Computed values

Sc₄Ag₂GaAl [R3̄m] by r2SCAN → electrons per atom (filled shells, Ga 4p) 3.0, band centre from the Fermi level (filled shells, Ga 4p) -2.05 eV, electrons per atom (filled shells, Al 3p) 2.9, band centre from the Fermi level (filled shells, Al 3p) -2.14 eV
Mg₄B₆O₁₂Se [I4̄3m] by r2SCAN → bulk modulus 174 GPa
Sr6MgCu2 [Immm] by r2SCAN → net magnetic moment 0.05 μB/atom
Ca₂Cu₆P₅ [I4/mmm] by r2SCAN → reflectance (450 nm) 43 %, reflectance (550 nm) 42 %, reflectance (633 nm) 37 %, reflectance (650 nm) 37 %
V₆SiP [Pm3̄] by r2SCAN → plasma frequency 3.11 eV, rms Fermi velocity 1.90 ×10⁵ m/s, resistivity times mean free path 11.6 ×10⁻¹⁶ Ω m²
MgIr₂Ge [Cmcm] by r2SCAN → permittivity at 633 nm (ε1) -2.7, permittivity at 633 nm (ε2) 18
Ce₃Cu₄As₄O₂ [I4/mmm] by r2SCAN → volume 17.2 Å³/atom
Fe₂VGa [P4/mmm] by r2SCAN → nearest neighbours (Fe–V) 2.48 Å, nearest neighbours (Fe–Ga) 2.52 Å